Calculated properties

* W (No. 229), Au solute substituting for W at the screw dislocation with Burgers vector 1/2⟨111⟩, dislocation with b = 1/2⟨111⟩ lying along ⟨111⟩, defect–image distance 8.2 Å along the line: GGA-PBEsol distance between Au and its closest neighboring atom in the bulk 2.77 Å, Löwdin atomic charge on Au (bulk) 0.66 e